PBEsol+D3(BJ) predicts that In2GaAlSb4 (space group Pm) has a calculated band gap of 0.00 eV.
DFT-PBEsol predicts that Sr2AuAs (space group Fm-3m) (on the lattice of Ca2AuAs) has a wavenumber of the lowest-lying optical phonon at the Brillouin zone centre (negative if imaginary) of 86.97 1/cm.
r²SCAN+D3(BJ) predicts that BaGe2O5 (space group P-1) has an average high-frequency dielectric constant of 3.876 and a static refractive index n(0) averaged over directions of 1.969.
r²SCAN+rVV10 gives Ag₄SrBa (space group Immm, No. 71) a formation energy from the elements of -0.25 eV per atom.
DFT (LDA) predicts that CoZrSi₂ (space group R-3m, No. 166) has an average volume per atom of 14.0 Å^3/atom.
OFR2 predicts that MgMnPt2 (space group Pmmm) (+2.25% uniaxial strain along [110]) has a density of states within about 0.4 eV of the Fermi energy of 0.327 states/eV per atom and a maximum atom-resolved spin moment of 3.981 μB.
SevenNet-0 (machine-learned potential) gives Sn₂CdPbSe₄ (space group Pmmm, No. 47) (+2.25% shear strain between [100] and [010]) a wavenumber of the lowest-lying optical phonon at the Brillouin zone centre (negative if imaginary) of -57.33 1/cm.
DFT-PBEsol predicts that MoNb₄C₂N₃ (space group P-6m2, No. 187) (remark: without LO-TO splitting) has a highest optical phonon frequency at Γ of 710 1/cm.